Calculations on rhombohedral Au1 S3 Se1 Sn2 [R-3m] with r2SCAN+rVV10 yield a K/μ of 3.09, a speed of longitudinal sound waves of 3.45 km s⁻¹, a transverse elastic wave velocity v_t of 1.64 km s⁻¹, a mean sound velocity v_m of 1.85 km s⁻¹, a Debye temperature T_D of 188 K and a minimal lattice thermal conductivity (k_min) of 0.44 W/(m K). With r2SCAN meta-GGA, we obtain for YMgSn2 [I-42m] (remark: metallic, and in good metals electrons carry most of the heat) a K/μ of 1.51, a speed of longitudinal sound waves of 4.52 km s⁻¹, a transverse elastic wave velocity v_t of 2.68 km s⁻¹, a mean sound velocity v_m of 2.97 km s⁻¹, a Debye temperature T_D of 302 K and a minimal lattice thermal conductivity (k_min) of 0.64 W/(m K). With r2SCAN meta-GGA, we obtain for orthorhombic Au1 Ir1 Zr2 [Amm2] (remark: metallic, and in good metals electrons carry most of the heat) a K/μ of 3.24, a speed of longitudinal sound waves of 4.36 km s⁻¹, a transverse elastic wave velocity v_t of 2.04 km s⁻¹, a mean sound velocity v_m of 2.30 km s⁻¹, a Debye temperature T_D of 255 K and a minimal lattice thermal conductivity (k_min) of 0.65 W/(m K). With r2SCAN meta-GGA, we obtain for orthorhombic Cu2 Mg1 Sr2 [Immm] (remark: metallic, and in good metals electrons carry most of the heat) a K/μ of 2.10, a speed of longitudinal sound waves of 3.65 km s⁻¹, a transverse elastic wave velocity v_t of 1.97 km s⁻¹, a mean sound velocity v_m of 2.20 km s⁻¹, a Debye temperature T_D of 219 K and a minimal lattice thermal conductivity (k_min) of 0.47 W/(m K). Calculations on hexagonal Ni2 Pt3 Y1 [P6/mmm] with r2SCAN meta-GGA (remark: metallic, and in good metals electrons carry most of the heat) yield a K/μ of 2.35, a speed of longitudinal sound waves of 4.77 km s⁻¹, a transverse elastic wave velocity v_t of 2.48 km s⁻¹, a mean sound velocity v_m of 2.78 km s⁻¹, a Debye temperature T_D of 327 K and a minimal lattice thermal conductivity (k_min) of 0.85 W/(m K). With r2SCAN meta-GGA, we obtain for cubic In1 Ni4 Sr1 [F-43m] (remark: metallic, and in good metals electrons carry most of the heat) a K/μ of 2.76, a speed of longitudinal sound waves of 4.57 km s⁻¹, a transverse elastic wave velocity v_t of 2.26 km s⁻¹, a mean sound velocity v_m of 2.54 km s⁻¹, a Debye temperature T_D of 306 K and a minimal lattice thermal conductivity (k_min) of 0.83 W/(m K). With r2SCAN meta-GGA, we obtain for tetragonal Co1 Fe2 V1 [P4/mmm] (remark: metallic, and in good metals electrons carry most of the heat) a K/μ of 1.79, a speed of longitudinal sound waves of 6.04 km s⁻¹, a transverse elastic wave velocity v_t of 3.42 km s⁻¹, a mean sound velocity v_m of 3.80 km s⁻¹, a Debye temperature T_D of 494 K and a minimal lattice thermal conductivity (k_min) of 1.4 W/(m K). With r2SCAN meta-GGA, we obtain for hexagonal Ag1 Er1 Si1 [P-62m] (remark: metallic, and in good metals electrons carry most of the heat) a K/μ of 1.59, a speed of longitudinal sound waves of 4.60 km s⁻¹, a transverse elastic wave velocity v_t of 2.69 km s⁻¹, a mean sound velocity v_m of 2.98 km s⁻¹, a Debye temperature T_D of 331 K and a minimal lattice thermal conductivity (k_min) of 0.77 W/(m K). Calculations on rhombohedral Pt3 S1 Se4 Y8 [R-3m] with r2SCAN meta-GGA (remark: metallic, and in good metals electrons carry most of the heat) yield a K/μ of 2.14, a speed of longitudinal sound waves of 4.19 km s⁻¹, a transverse elastic wave velocity v_t of 2.25 km s⁻¹, a mean sound velocity v_m of 2.51 km s⁻¹, a Debye temperature T_D of 259 K and a minimal lattice thermal conductivity (k_min) of 0.58 W/(m K). With r2SCAN+rVV10, we obtain for orthorhombic P1 Sb1 Sn1 Zn1 [I2_12_12_1] a K/μ of 1.84, a speed of longitudinal sound waves of 4.44 km s⁻¹, a transverse elastic wave velocity v_t of 2.49 km s⁻¹, a mean sound velocity v_m of 2.77 km s⁻¹, a Debye temperature T_D of 277 K and a minimal lattice thermal conductivity (k_min) of 0.59 W/(m K). Calculations on orthorhombic Nb1 Ti3 [Pmmn] with r2SCAN meta-GGA (remark: metallic, and in good metals electrons carry most of the heat) yield a K/μ of 4.42, a speed of longitudinal sound waves of 5.43 km s⁻¹, a transverse elastic wave velocity v_t of 2.26 km s⁻¹, a mean sound velocity v_m of 2.56 km s⁻¹, a Debye temperature T_D of 294 K and a minimal lattice thermal conductivity (k_min) of 0.82 W/(m K). Measurements on Nb0.25Ti0.75 (alloy) find a Debye temperature of 239 K (0 K). With r2SCAN meta-GGA, we obtain for monoclinic Au1 Pd6 Sn1 [C2/m] (remark: metallic, and in good metals electrons carry most of the heat) a K/μ of 4.47, a speed of longitudinal sound waves of 4.22 km s⁻¹, a transverse elastic wave velocity v_t of 1.75 km s⁻¹, a mean sound velocity v_m of 1.98 km s⁻¹, a Debye temperature T_D of 235 K and a minimal lattice thermal conductivity (k_min) of 0.68 W/(m K). With r2SCAN meta-GGA, we obtain for orthorhombic La4 Ni1 Sn8 [Pmm2] (remark: metallic, and in good metals electrons carry most of the heat) a K/μ of 1.65, a speed of longitudinal sound waves of 3.85 km s⁻¹, a transverse elastic wave velocity v_t of 2.23 km s⁻¹, a mean sound velocity v_m of 2.48 km s⁻¹, a Debye temperature T_D of 243 K and a minimal lattice thermal conductivity (k_min) of 0.50 W/(m K). Calculations on C2H6Br2S [P21/c] with r2SCAN+rVV10 yield a K/μ of 2.16, a speed of longitudinal sound waves of 2.71 km s⁻¹, a transverse elastic wave velocity v_t of 1.45 km s⁻¹, a mean sound velocity v_m of 1.62 km s⁻¹, a Debye temperature T_D of 202 K and a minimal lattice thermal conductivity (k_min) of 0.55 W/(m K). With r2SCAN meta-GGA, we obtain for orthorhombic Nb8 Pd1 [Fmmm] (remark: metallic, and in good metals electrons carry most of the heat) a K/μ of 3.53, a speed of longitudinal sound waves of 5.32 km s⁻¹, a transverse elastic wave velocity v_t of 2.41 km s⁻¹, a mean sound velocity v_m of 2.72 km s⁻¹, a Debye temperature T_D of 311 K and a minimal lattice thermal conductivity (k_min) of 0.83 W/(m K). With r2SCAN meta-GGA, we obtain for tetragonal ordered BaMg0.5Zn1.5Au2 [P-4m2] (remark: metallic, and in good metals electrons carry most of the heat) a K/μ of 4.85, a speed of longitudinal sound waves of 2.88 km s⁻¹, a transverse elastic wave velocity v_t of 1.16 km s⁻¹, a mean sound velocity v_m of 1.31 km s⁻¹, a Debye temperature T_D of 137 K and a minimal lattice thermal conductivity (k_min) of 0.36 W/(m K). With r2SCAN meta-GGA, we obtain for orthorhombic Fe2 Na3 S4 [Pnma] a K/μ of 1.58, a speed of longitudinal sound waves of 4.23 km s⁻¹, a transverse elastic wave velocity v_t of 2.48 km s⁻¹, a mean sound velocity v_m of 2.75 km s⁻¹, a Debye temperature T_D of 298 K and a minimal lattice thermal conductivity (k_min) of 0.68 W/(m K). Calculations on orthorhombic Cr1 Nb1 Ni6 [Pmm2] with r2SCAN meta-GGA (remark: metallic, and in good metals electrons carry most of the heat) yield a K/μ of 2.49, a speed of longitudinal sound waves of 6.03 km s⁻¹, a transverse elastic wave velocity v_t of 3.08 km s⁻¹, a mean sound velocity v_m of 3.45 km s⁻¹, a Debye temperature T_D of 455 K and a minimal lattice thermal conductivity (k_min) of 1.3 W/(m K). With r2SCAN meta-GGA, we obtain for monoclinic F7 Hf1 Y1 [P2_1] a K/μ of 1.66, a speed of longitudinal sound waves of 4.51 km s⁻¹, a transverse elastic wave velocity v_t of 2.61 km s⁻¹, a mean sound velocity v_m of 2.89 km s⁻¹, a Debye temperature T_D of 347 K and a minimal lattice thermal conductivity (k_min) of 0.88 W/(m K). With r2SCAN meta-GGA, we obtain for Fe4NiIrSi2 [P-4m2] (remark: metallic, and in good metals electrons carry most of the heat) a K/μ of 2.53, a speed of longitudinal sound waves of 6.05 km s⁻¹, a transverse elastic wave velocity v_t of 3.08 km s⁻¹, a mean sound velocity v_m of 3.45 km s⁻¹, a Debye temperature T_D of 453 K and a minimal lattice thermal conductivity (k_min) of 1.3 W/(m K). With r2SCAN meta-GGA, we obtain for monoclinic Gd2 Ge1 O5 [C2/c] a K/μ of 1.51, a speed of longitudinal sound waves of 4.60 km s⁻¹, a transverse elastic wave velocity v_t of 2.73 km s⁻¹, a mean sound velocity v_m of 3.02 km s⁻¹, a Debye temperature T_D of 368 K and a minimal lattice thermal conductivity (k_min) of 0.94 W/(m K). Calculations on orthorhombic Nb1 Sb1 Ti6 [Amm2] with r2SCAN meta-GGA (remark: metallic, and in good metals electrons carry most of the heat) yield a K/μ of 2.82, a speed of longitudinal sound waves of 5.34 km s⁻¹, a transverse elastic wave velocity v_t of 2.62 km s⁻¹, a mean sound velocity v_m of 2.94 km s⁻¹, a Debye temperature T_D of 336 K and a minimal lattice thermal conductivity (k_min) of 0.87 W/(m K). Calculations on tetragonal Cu1 Sc2 Ti1 [P4/mmm] with r2SCAN meta-GGA (remark: metallic, and in good metals electrons carry most of the heat) yield a K/μ of 2.46, a speed of longitudinal sound waves of 5.18 km s⁻¹, a transverse elastic wave velocity v_t of 2.66 km s⁻¹, a mean sound velocity v_m of 2.98 km s⁻¹, a Debye temperature T_D of 331 K and a minimal lattice thermal conductivity (k_min) of 0.82 W/(m K). Calculations on Sc2AuSi2 [C2/m] with r2SCAN meta-GGA (remark: metallic, and in good metals electrons carry most of the heat) yield a K/μ of 1.90, a speed of longitudinal sound waves of 5.61 km s⁻¹, a transverse elastic wave velocity v_t of 3.12 km s⁻¹, a mean sound velocity v_m of 3.47 km s⁻¹, a Debye temperature T_D of 396 K and a minimal lattice thermal conductivity (k_min) of 0.97 W/(m K).